{"compound": "BiCaO3", "space_group": "R3", "method": "DFT (r2SCAN)", "one-dimensional r.m.s. amplitude of vibration of calcium atoms at 298 K [Å]": 0.085, "one-dimensional r.m.s. amplitude of vibration of bismuth atoms at 298 K [Å]": 0.071, "one-dimensional r.m.s. amplitude of vibration of oxygen atoms at 298 K [Å]": 0.095}
{"compound": "Ag2CdSiTeSe3", "space_group": "Cm", "method": "r2SCAN+rVV10", "one-dimensional r.m.s. amplitude of vibration of silver atoms at 298 K [Å]": 0.229, "one-dimensional r.m.s. amplitude of vibration of cadmium atoms at 298 K [Å]": 0.167, "one-dimensional r.m.s. amplitude of vibration of silicon atoms at 298 K [Å]": 0.114, "one-dimensional r.m.s. amplitude of vibration of tellurium atoms at 298 K [Å]": 0.163, "one-dimensional r.m.s. amplitude of vibration of selenium atoms at 298 K [Å]": 0.149}
{"compound": "Mg2ZnRuO6", "space_group": "R3", "method": "DFT (r2SCAN)", "one-dimensional r.m.s. amplitude of vibration of magnesium atoms at 298 K [Å]": 0.078, "one-dimensional r.m.s. amplitude of vibration of zinc atoms at 298 K [Å]": 0.087, "one-dimensional r.m.s. amplitude of vibration of ruthenium atoms at 298 K [Å]": 0.061, "one-dimensional r.m.s. amplitude of vibration of oxygen atoms at 298 K [Å]": 0.081}
{"compound": "CdCu2GeSeS3", "space_group": "Cm", "method": "DFT (r2SCAN)", "one-dimensional r.m.s. amplitude of vibration of copper atoms at 298 K [Å]": 0.130, "one-dimensional r.m.s. amplitude of vibration of cadmium atoms at 298 K [Å]": 0.123, "one-dimensional r.m.s. amplitude of vibration of germanium atoms at 298 K [Å]": 0.089, "one-dimensional r.m.s. amplitude of vibration of selenium atoms at 298 K [Å]": 0.100, "one-dimensional r.m.s. amplitude of vibration of sulfur atoms at 298 K [Å]": 0.099}
{"compound": "RhFeNi2O6", "space_group": "R3", "method": "r2SCAN+U", "one-dimensional r.m.s. amplitude of vibration of nickel atoms at 298 K [Å]": 0.061, "one-dimensional r.m.s. amplitude of vibration of iron atoms at 298 K [Å]": 0.065, "one-dimensional r.m.s. amplitude of vibration of rhodium atoms at 298 K [Å]": 0.051, "one-dimensional r.m.s. amplitude of vibration of oxygen atoms at 298 K [Å]": 0.071}
{"compound": "PbK2P4O12", "space_group": "I-4", "method": "DFT (r2SCAN)", "one-dimensional r.m.s. amplitude of vibration of potassium atoms at 298 K [Å]": 0.156, "one-dimensional r.m.s. amplitude of vibration of lead atoms at 298 K [Å]": 0.105, "one-dimensional r.m.s. amplitude of vibration of phosphorus atoms at 298 K [Å]": 0.097, "one-dimensional r.m.s. amplitude of vibration of oxygen atoms at 298 K [Å]": 0.121}
{"compound": "Zn2K2Si8O19", "space_group": "C2", "method": "DFT (r2SCAN)", "one-dimensional r.m.s. amplitude of vibration of potassium atoms at 298 K [Å]": 0.131, "one-dimensional r.m.s. amplitude of vibration of zinc atoms at 298 K [Å]": 0.089, "one-dimensional r.m.s. amplitude of vibration of silicon atoms at 298 K [Å]": 0.079, "one-dimensional r.m.s. amplitude of vibration of oxygen atoms at 298 K [Å]": 0.116}
{"compound": "SnCdCu2Se2S2", "space_group": "Fmm2", "method": "DFT (r2SCAN)", "one-dimensional r.m.s. amplitude of vibration of copper atoms at 298 K [Å]": 0.139, "one-dimensional r.m.s. amplitude of vibration of cadmium atoms at 298 K [Å]": 0.128, "one-dimensional r.m.s. amplitude of vibration of tin atoms at 298 K [Å]": 0.099, "one-dimensional r.m.s. amplitude of vibration of selenium atoms at 298 K [Å]": 0.107, "one-dimensional r.m.s. amplitude of vibration of sulfur atoms at 298 K [Å]": 0.106}
{"compound": "W2MgO6", "space_group": "Pmn21", "method": "r2SCAN+U", "one-dimensional r.m.s. amplitude of vibration of magnesium atoms at 298 K [Å]": 0.082, "one-dimensional r.m.s. amplitude of vibration of tungsten atoms at 298 K [Å]": 0.053, "one-dimensional r.m.s. amplitude of vibration of oxygen atoms at 298 K [Å]": 0.077}
{"compound": "TeS2", "space_group": "C2", "method": "r2SCAN+rVV10", "one-dimensional r.m.s. amplitude of vibration of tellurium atoms at 298 K [Å]": 0.135, "one-dimensional r.m.s. amplitude of vibration of sulfur atoms at 298 K [Å]": 0.143}
{"compound": "RhLaSbO6", "space_group": "P312", "method": "DFT (r2SCAN)", "one-dimensional r.m.s. amplitude of vibration of lanthanum atoms at 298 K [Å]": 0.080, "one-dimensional r.m.s. amplitude of vibration of rhodium atoms at 298 K [Å]": 0.062, "one-dimensional r.m.s. amplitude of vibration of antimony atoms at 298 K [Å]": 0.064, "one-dimensional r.m.s. amplitude of vibration of oxygen atoms at 298 K [Å]": 0.088}
{"compound": "Ta2AgF12", "space_group": "P-1", "method": "r2SCAN+rVV10", "one-dimensional r.m.s. amplitude of vibration of silver atoms at 298 K [Å]": 0.127, "one-dimensional r.m.s. amplitude of vibration of tantalum atoms at 298 K [Å]": 0.123, "one-dimensional r.m.s. amplitude of vibration of fluorine atoms at 298 K [Å]": 0.163}
{"compound": "CrTmO4", "space_group": "I4122", "method": "r2SCAN+U", "one-dimensional r.m.s. amplitude of vibration of thulium atoms at 298 K [Å]": 0.067, "one-dimensional r.m.s. amplitude of vibration of chromium atoms at 298 K [Å]": 0.064, "one-dimensional r.m.s. amplitude of vibration of oxygen atoms at 298 K [Å]": 0.093}
{"compound": "KGa3", "space_group": "I-4m2", "method": "DFT (r2SCAN)", "one-dimensional r.m.s. amplitude of vibration of potassium atoms at 298 K [Å]": 0.159, "one-dimensional r.m.s. amplitude of vibration of gallium atoms at 298 K [Å]": 0.110}
{"compound": "Cu2HgSiTe2Se2", "space_group": "Fmm2", "method": "r2SCAN+rVV10", "one-dimensional r.m.s. amplitude of vibration of copper atoms at 298 K [Å]": 0.139, "one-dimensional r.m.s. amplitude of vibration of mercury atoms at 298 K [Å]": 0.170, "one-dimensional r.m.s. amplitude of vibration of silicon atoms at 298 K [Å]": 0.099, "one-dimensional r.m.s. amplitude of vibration of tellurium atoms at 298 K [Å]": 0.109, "one-dimensional r.m.s. amplitude of vibration of selenium atoms at 298 K [Å]": 0.112}
{"compound": "ordered CuInTe1.5S0.5", "space_group": "C2", "method": "r2SCAN+rVV10", "one-dimensional r.m.s. amplitude of vibration of copper atoms at 298 K [Å]": 0.134, "one-dimensional r.m.s. amplitude of vibration of indium atoms at 298 K [Å]": 0.117, "one-dimensional r.m.s. amplitude of vibration of tellurium atoms at 298 K [Å]": 0.108, "one-dimensional r.m.s. amplitude of vibration of sulfur atoms at 298 K [Å]": 0.108}
{"compound": "Cu2ZnGeSe2S2", "space_group": "Fmm2", "method": "DFT (r2SCAN)", "one-dimensional r.m.s. amplitude of vibration of copper atoms at 298 K [Å]": 0.123, "one-dimensional r.m.s. amplitude of vibration of zinc atoms at 298 K [Å]": 0.110, "one-dimensional r.m.s. amplitude of vibration of germanium atoms at 298 K [Å]": 0.087, "one-dimensional r.m.s. amplitude of vibration of selenium atoms at 298 K [Å]": 0.094, "one-dimensional r.m.s. amplitude of vibration of sulfur atoms at 298 K [Å]": 0.093}
{"compound": "RuCoF6", "space_group": "R-3", "method": "r2SCAN+U", "one-dimensional r.m.s. amplitude of vibration of cobalt atoms at 298 K [Å]": 0.092, "one-dimensional r.m.s. amplitude of vibration of ruthenium atoms at 298 K [Å]": 0.082, "one-dimensional r.m.s. amplitude of vibration of fluorine atoms at 298 K [Å]": 0.116}
{"compound": "ZrCaSi2O7", "space_group": "C2", "method": "DFT (r2SCAN)", "one-dimensional r.m.s. amplitude of vibration of calcium atoms at 298 K [Å]": 0.099, "one-dimensional r.m.s. amplitude of vibration of zirconium atoms at 298 K [Å]": 0.060, "one-dimensional r.m.s. amplitude of vibration of silicon atoms at 298 K [Å]": 0.063, "one-dimensional r.m.s. amplitude of vibration of oxygen atoms at 298 K [Å]": 0.087}
{"compound": "RuRh2MgO6", "space_group": "R3", "method": "DFT (r2SCAN)", "one-dimensional r.m.s. amplitude of vibration of magnesium atoms at 298 K [Å]": 0.070, "one-dimensional r.m.s. amplitude of vibration of rhodium atoms at 298 K [Å]": 0.052, "one-dimensional r.m.s. amplitude of vibration of ruthenium atoms at 298 K [Å]": 0.053, "one-dimensional r.m.s. amplitude of vibration of oxygen atoms at 298 K [Å]": 0.069}
{"compound": "MnMgCu2S4", "space_group": "I-42m", "method": "DFT (r2SCAN)", "one-dimensional r.m.s. amplitude of vibration of copper atoms at 298 K [Å]": 0.127, "one-dimensional r.m.s. amplitude of vibration of magnesium atoms at 298 K [Å]": 0.127, "one-dimensional r.m.s. amplitude of vibration of manganese atoms at 298 K [Å]": 0.111, "one-dimensional r.m.s. amplitude of vibration of sulfur atoms at 298 K [Å]": 0.115}
{"compound": "Bi3TeO9B", "space_group": "P63", "method": "DFT (r2SCAN)", "one-dimensional r.m.s. amplitude of vibration of bismuth atoms at 298 K [Å]": 0.083, "one-dimensional r.m.s. amplitude of vibration of boron atoms at 298 K [Å]": 0.083, "one-dimensional r.m.s. amplitude of vibration of tellurium atoms at 298 K [Å]": 0.071, "one-dimensional r.m.s. amplitude of vibration of oxygen atoms at 298 K [Å]": 0.099}
{"compound": "low-cristobalite AlPO4", "space_group": "C2221", "method": "DFT (r2SCAN)", "one-dimensional r.m.s. amplitude of vibration of aluminum atoms at 298 K [Å]": 0.098, "one-dimensional r.m.s. amplitude of vibration of phosphorus atoms at 298 K [Å]": 0.095, "one-dimensional r.m.s. amplitude of vibration of oxygen atoms at 298 K [Å]": 0.136}
{"compound": "AgCuZnSnTe4", "space_group": "I-4", "method": "r2SCAN+rVV10", "one-dimensional r.m.s. amplitude of vibration of silver atoms at 298 K [Å]": 0.162, "one-dimensional r.m.s. amplitude of vibration of copper atoms at 298 K [Å]": 0.140, "one-dimensional r.m.s. amplitude of vibration of zinc atoms at 298 K [Å]": 0.133, "one-dimensional r.m.s. amplitude of vibration of tin atoms at 298 K [Å]": 0.113, "one-dimensional r.m.s. amplitude of vibration of tellurium atoms at 298 K [Å]": 0.118}
{"compound": "β-Hg3K2Ge2S8", "method": "r2SCAN+rVV10", "one-dimensional r.m.s. amplitude of vibration of potassium atoms at 298 K [Å]": 0.157, "one-dimensional r.m.s. amplitude of vibration of mercury atoms at 298 K [Å]": 0.153, "one-dimensional r.m.s. amplitude of vibration of germanium atoms at 298 K [Å]": 0.112, "one-dimensional r.m.s. amplitude of vibration of sulfur atoms at 298 K [Å]": 0.132}
{"compound": "TeOF2", "space_group": "P21", "method": "r2SCAN+rVV10", "one-dimensional r.m.s. amplitude of vibration of tellurium atoms at 298 K [Å]": 0.109, "one-dimensional r.m.s. amplitude of vibration of oxygen atoms at 298 K [Å]": 0.129, "one-dimensional r.m.s. amplitude of vibration of fluorine atoms at 298 K [Å]": 0.157}
{"compound": "CdS", "space_group": "R3m", "method": "r2SCAN+rVV10", "one-dimensional r.m.s. amplitude of vibration of cadmium atoms at 298 K [Å]": 0.139, "one-dimensional r.m.s. amplitude of vibration of sulfur atoms at 298 K [Å]": 0.125}
{"compound": "ordered AgSe0.5S1.5", "space_group": "Cc", "method": "DFT (r2SCAN)", "one-dimensional r.m.s. amplitude of vibration of silver atoms at 298 K [Å]": 0.192, "one-dimensional r.m.s. amplitude of vibration of selenium atoms at 298 K [Å]": 0.126, "one-dimensional r.m.s. amplitude of vibration of sulfur atoms at 298 K [Å]": 0.140}
{"compound": "GaPSe2S2", "space_group": "P1", "method": "r2SCAN+rVV10", "one-dimensional r.m.s. amplitude of vibration of gallium atoms at 298 K [Å]": 0.104, "one-dimensional r.m.s. amplitude of vibration of phosphorus atoms at 298 K [Å]": 0.095, "one-dimensional r.m.s. amplitude of vibration of selenium atoms at 298 K [Å]": 0.112, "one-dimensional r.m.s. amplitude of vibration of sulfur atoms at 298 K [Å]": 0.115}
{"compound": "PtMn3O8", "space_group": "R-3m", "method": "r2SCAN+U+rVV10", "one-dimensional r.m.s. amplitude of vibration of manganese atoms at 298 K [Å]": 0.068, "one-dimensional r.m.s. amplitude of vibration of platinum atoms at 298 K [Å]": 0.062, "one-dimensional r.m.s. amplitude of vibration of oxygen atoms at 298 K [Å]": 0.076}
{"compound": "WCrMg2O6", "space_group": "P1", "method": "r2SCAN+U", "one-dimensional r.m.s. amplitude of vibration of magnesium atoms at 298 K [Å]": 0.071, "one-dimensional r.m.s. amplitude of vibration of chromium atoms at 298 K [Å]": 0.054, "one-dimensional r.m.s. amplitude of vibration of tungsten atoms at 298 K [Å]": 0.051, "one-dimensional r.m.s. amplitude of vibration of oxygen atoms at 298 K [Å]": 0.069}
{"compound": "FeGeOS", "space_group": "Pca21", "method": "DFT (r2SCAN)", "one-dimensional r.m.s. amplitude of vibration of iron atoms at 298 K [Å]": 0.129, "one-dimensional r.m.s. amplitude of vibration of germanium atoms at 298 K [Å]": 0.118, "one-dimensional r.m.s. amplitude of vibration of oxygen atoms at 298 K [Å]": 0.126, "one-dimensional r.m.s. amplitude of vibration of sulfur atoms at 298 K [Å]": 0.119}